First-principles data

Within r²SCAN+rVV10 + harmonic transition-state theory, an O vacancy near the interface of amorphous HfO2 on monolayer WS2 (3.2 Å into the amorphous HfO2 from interface 1, total charge +1, reaction: H in the O vacancy → the vacancy + H on a nearby anion) (remark: one path at one site in one model; the products have a lower arrangement; only H's modes are counted; no tunnelling; not checked against measurements) is found to have a hydrogen/deuterium rate ratio of the back reaction at 125 °C of 4.0 and a hydrogen/deuterium rate ratio of the back reaction at 400 °C of 2.4.
Within r²SCAN + harmonic transition-state theory, oxygen vacancy near the a-HfO₂/a-In₃GaZn₂O₈ interface (0.0 Å into the amorphous HfO2 from interface 2, total charge 0, reaction: the O vacancy + H2 → 2 H on its cations) (remark: one path at one site in one model; may include a change elsewhere in the stack; an end point may not be fully relaxed; only H's modes are counted; no tunnelling; not checked against measurements) is found to have a hydrogen/deuterium rate ratio of the back reaction at 125 °C of 1.8 and a hydrogen/deuterium rate ratio of the back reaction at 400 °C of 1.6.
Within r²SCAN + harmonic transition-state theory, a regular O atom near the interface of amorphous HfO2 on amorphous In2O3 (3.7 Å into the amorphous In2O3 from interface 1, total charge +1, reaction: O-H → H on another O, sought towards the channel's middle) (remark: one path at one site in one model; only H's modes are counted; no tunnelling; not checked against measurements) is found to have a hydrogen/deuterium rate ratio of the back reaction at 125 °C of 3.5 and a hydrogen/deuterium rate ratio of the back reaction at 400 °C of 2.3.
Within r²SCAN + harmonic transition-state theory, Si dangling bond back-bonded to two N and one O near the Si₄O₅N₂/Si(001) interface (4.1 Å into the amorphous Si4O5N2 from interface 1, total charge 0, reaction: Si-Cl + H2O → Si-OH + HCl) (remark: one path at one site in one model; an end point may not be fully relaxed; only H's modes are counted, with one too many at the saddle; no tunnelling; not checked against measurements) is found to have a hydrogen/deuterium rate ratio of the back reaction at 125 °C of 0.7 and a hydrogen/deuterium rate ratio of the back reaction at 400 °C of 0.9.
a Si dangling bond (backed by three O) near the interface of SiO2 on Si(001) (model 4) (3.3 Å into the amorphous SiO2 from interface 1, total charge 0, reaction: Si• + H2 → Si-H + H) was studied in r²SCAN + harmonic transition-state theory (remark: one path at one site in one model; the products have a lower arrangement; only H's modes are counted; no tunnelling; the same calculation in HSE06 missed its lab check), where its hydrogen/deuterium rate ratio of the back reaction at 125 °C equals 2.0 and its hydrogen/deuterium rate ratio of the back reaction at 400 °C equals 1.7.
Within r²SCAN + harmonic transition-state theory, oxygen vacancy near the a-HfO₂/a-InGa₃Zn₂O₈ interface (0.2 Å into the amorphous HfO2 from interface 1, total charge +2, reaction: H in the O vacancy + H on a nearby anion → the vacancy + H2) (remark: one path at one site in one model; the products have a lower arrangement; only H's modes are counted; no tunnelling; not checked against measurements) is found to have a hydrogen/deuterium rate ratio of the back reaction at 125 °C of 2.3 and a hydrogen/deuterium rate ratio of the back reaction at 400 °C of 2.0.
Within r²SCAN + harmonic transition-state theory, an O vacancy near the interface of HfO2/SiO2 on Si(001) (0.8 Å into the amorphous SiO2 from interface 3, the second interface of SiO2 with HfO2, total charge +1, reaction: H in the O vacancy → the vacancy + H on a nearby anion) (remark: one path at one site in one model; the products have a lower arrangement; only H's modes are counted; no tunnelling; not checked against measurements) is found to have a hydrogen/deuterium rate ratio of the back reaction at 125 °C of 4.3 and a hydrogen/deuterium rate ratio of the back reaction at 400 °C of 2.5.
Within r²SCAN + harmonic transition-state theory, V_O near the SiO₂/GaN interface on the polar faces of GaN (1.2 Å into the amorphous SiO2 from interface 1, the Ga face, (0001), of GaN against SiO2, total charge +1, reaction: H in the O vacancy → the vacancy + H on a nearby anion) (remark: one path at one site in one model; the products have a lower arrangement; only H's modes are counted; no tunnelling; not checked against measurements) is found to have a hydrogen/deuterium rate ratio of the back reaction at 125 °C of 4.9 and a hydrogen/deuterium rate ratio of the back reaction at 400 °C of 2.7.
host O atom near the interface of a-Al₂O₃ on a-In₃GaZn₂O₈ (2.3 Å into the amorphous In3GaZn2O8 from interface 1, total charge +1, reaction: O-H → H on another O, sought towards the channel's middle) was studied in r²SCAN + harmonic transition-state theory (remark: one path at one site in one model; only H's modes are counted, with one too many at the saddle; no tunnelling; not checked against measurements), where its hydrogen/deuterium rate ratio of the back reaction at 125 °C equals 1.6 and its hydrogen/deuterium rate ratio of the back reaction at 400 °C equals 1.4.
V_N near the Si₃N₄/GaN interface on the polar faces of GaN (1.4 Å into the amorphous Si3N4 from interface 2, the N face, (000-1), of GaN against Si3N4, total charge +1, reaction: the N vacancy + H2 → 2 H on its cations) was studied in r²SCAN + harmonic transition-state theory (remark: one path at one site in one model; the bonds that change differ from those named; only H's modes are counted; no tunnelling; not checked against measurements), where its hydrogen/deuterium rate ratio of the back reaction at 125 °C equals 2.1 and its hydrogen/deuterium rate ratio of the back reaction at 400 °C equals 1.7.
V_O defect in the interface region of Al₂SiO₅ on GaN(0001) (0.8 Å into the amorphous Al2SiO5 from interface 1, the Ga face, (0001), of GaN against Al2SiO5, total charge +1, reaction: H in the O vacancy → the vacancy + H on a nearby anion) was studied in r²SCAN + harmonic transition-state theory (remark: one path at one site in one model; the products have a lower arrangement; only H's modes are counted; no tunnelling; not checked against measurements), where its hydrogen/deuterium rate ratio of the back reaction at 125 °C equals 3.2 and its hydrogen/deuterium rate ratio of the back reaction at 400 °C equals 2.0.
Within r²SCAN + harmonic transition-state theory, a near-interface O vacancy in a-Al₂O₃/β-Ga₂O₃(-201) (6.0 Å into the β-Ga2O3 from interface 1, total charge 0, reaction: the O vacancy + H2 → 2 H on its cations) (remark: one path at one site in one model; only H's modes are counted, with one too many at the saddle; no tunnelling; not checked against measurements) is found to have a hydrogen/deuterium rate ratio of the back reaction at 125 °C of 0.8 and a hydrogen/deuterium rate ratio of the back reaction at 400 °C of 0.8.
oxygen vacancy near the a-Al₂O₃/a-InGa₃Zn₂O₈ interface (0.7 Å into the amorphous Al2O3 from interface 1, total charge 0, reaction: the O vacancy + H2 → 2 H on its cations) was studied in r²SCAN + harmonic transition-state theory (remark: one path at one site in one model; only H's modes are counted; no tunnelling; not checked against measurements), where its hydrogen/deuterium rate ratio of the back reaction at 125 °C equals 1.6 and its hydrogen/deuterium rate ratio of the back reaction at 400 °C equals 1.5.
Within r²SCAN + harmonic transition-state theory, germanium dangling bond with two Ge neighbors and one O neighbor, near the interface between Ge(001) and GeO₂ (0.9 Å into the Ge from interface 1, total charge 0, reaction: Ge-H + H′2 → Ge-H′ + HH′) (remark: one path at one site in one model; an end point may not be fully relaxed; more than one step, with one saddle converged; the path dips below its end; only H's modes are counted; no tunnelling; not checked against measurements) is found to have a hydrogen/deuterium rate ratio of the back reaction at 125 °C of 2.7 and a hydrogen/deuterium rate ratio of the back reaction at 400 °C of 2.3.
Within r²SCAN + harmonic transition-state theory, a Ga dangling bond (backed by two As and one O) near the interface of Al2O3 on cation-terminated In0.5Ga0.5As(001) (0.5 Å into the In0.5Ga0.5As from interface 1, the upper cation-terminated (001) face of In0.5Ga0.5As against Al2O3, total charge 0, reaction: Ga-H → bare Ga + H in a nearby bond) (remark: one path at one site in one model; the bonds that change differ from those named; the products have a lower arrangement; only H's modes are counted; no tunnelling; not checked against measurements) is found to have a hydrogen/deuterium rate ratio of the back reaction at 125 °C of 1.8 and a hydrogen/deuterium rate ratio of the back reaction at 400 °C of 1.6.
regular Zn–O bond near the interface between amorphous InGaZn₄O₇ and amorphous HfO₂ on top of it (0.2 Å into the amorphous HfO2 from interface 1, total charge 0, reaction: among the atoms of Zn-O + H2O, a step that breaks O-Hf and O-H and forms Ga-O, Zn-O, Zn-O, O-Hf and O-H) was studied in r²SCAN + harmonic transition-state theory (remark: one path at one site in one model; a more direct path may be much lower; the products have a lower arrangement; only H's modes are counted; no tunnelling; not checked against measurements), where its hydrogen/deuterium rate ratio of the back reaction at 125 °C equals 3.5 and its hydrogen/deuterium rate ratio of the back reaction at 400 °C equals 2.2.